Calculated properties

At the HSE06 level, O_i near the a-HfO2/a-In3GaZn2O8 interface (1.8 Å into the amorphous In3GaZn2O8 from interface 1, bonded to 1 Hf + 1 In + 1 O at charge +2, bonded to 2 Hf + 1 Zn at charge -2) (remark: one site in one model; the glass itself may hold the carrier; its depth differs with its charge; this method missed its lab check) shows a (+1/0) charge transition level above the a-In3GaZn2O8 VBM of 0.26 eV, a conduction band minimum of amorphous In3GaZn2O8 minus the (+1/0) charge transition level of 2.01 eV, a (+1/0) charge transition level above the a-HfO2 VBM of 0.60 eV, a conduction band minimum of amorphous HfO2 minus the (+1/0) charge transition level of 4.96 eV, a (0/-2) charge transition level above the a-In3GaZn2O8 VBM of 1.63 eV and a conduction band minimum of amorphous In3GaZn2O8 minus the (0/-2) charge transition level of 0.64 eV.
At the HSE06 level, an O vacancy with added S near the interface of amorphous Al2O3 on amorphous In3GaZn2O8 (0.4 Å into the amorphous In3GaZn2O8 from interface 1) (remark: one site in one model; one charge is only metastable; the glass itself may hold the carrier; the passivant doesn't stay bonded at the defect; includes a wider rearrangement of the stack; an unsure charge correction; this method missed its lab check) shows a (+4/+3) charge transition level above the a-In3GaZn2O8 VBM of 3.14 eV.